| Compound | Space group | System | Theory | Surface formation energy [J m-2] |
|---|---|---|---|---|
| tetragonal YC2 | I4/mmm | (110) surface | r2SCAN+rVV10 | 0.96 |
| (110) SrSmGa3O7 surface | Cmm2 | - | r2SCAN | 1.57 |